{"compound": "monoclinic NbP₄", "space_group": "#15", "method": "DFT-PBEsol", "bulk modulus [GPa]": 129}